Crystal; System; Functional; Remark; Result
Rh(acac)(CO)2 adsorbed on Rh(111) precovered with 10.2 O per nm²; 1.57 nm² cell, acac: acetylacetonate; rev-vdW-DF2; this method missed its lab check on clean surfaces; binding energy to the surface (negative if bound) -1.09 eV
BuSH adsorbed on bare Si(100), with buckled dimers (p(2×2)); molecular adsorption, coverage 0.85 nm⁻²; rev-vdW-DF2//r2SCAN+rVV10; the same calculation in r2SCAN+rVV10 missed its lab check; ΔE_ads (negative means binding) -1.42 eV
HCl adsorbed on Co/Si-terminated CoSi(100); -; optB88-vdW//rev-vdW-DF2; the same calculation in rev-vdW-DF2 missed its lab check; binding energy to the surface (negative if bound) -0.47 eV
2,2,6,6-tetramethyl-3,5-heptanedione (enol) adsorbed on amorphous Si3N4 with 4.3 NH2 and 4.3 NH per nm²; molecular adsorption, coverage 0.43 nm⁻²; RPBE-D3//r2SCAN+rVV10; "not checked against measurements; one small patch, and a learned potential made the glass; the surface is metastable, as it has a lower form; at best metastable, as a reacted form is lower in r2SCAN+rVV10"; ΔE_ads (negative means binding) -0.85 eV
N2 adsorbed on bare RuAl(110); coverage 1.00 per nm², intact; vdW-DF2; the same calculation in r2SCAN+rVV10 missed its lab check; ΔE_ads (negative means binding) -0.61 eV
Si(nPr)(OMe)3 adsorbed on amorphous SiO2 with 4.1 F per nm²; molecular adsorption, coverage 0.69 nm⁻²; HSE06-D3//r2SCAN+rVV10; "not checked against measurements; one small patch, and a learned potential made the glass; the surface is metastable, as it has a lower form"; ΔE_ads (negative means binding) -0.90 eV
SiMe3(NMe2) adsorbed on bare amorphous InGaZnO4; molecular adsorption, coverage 0.86 nm⁻²; RPBE-D3//r2SCAN+rVV10; "not checked against measurements; one small patch, and a learned potential made the glass"; ΔE_ads (negative means binding) -1.81 eV
AlCl3 on NH2/H-terminated AlN(10-10), one NH2 per top Al and one H per top N; molecular adsorption, coverage 1.08 nm⁻²; HSE06-D3//r2SCAN+rVV10; "not checked against measurements; counts from the monomer, though the vapour can be largely dimers"; ΔE_ads (negative means binding) -2.68 eV